First-principles data

| crystal | space group | functional | result |
|---|---|---|---|
| GaBr3 | P21/c | GGA-PBEsol | computed E_g 3.2 eV |
| filled skutterudite LaFe4Sb12 | - | AM05 | mean atomic volume 22 Å^3/atom |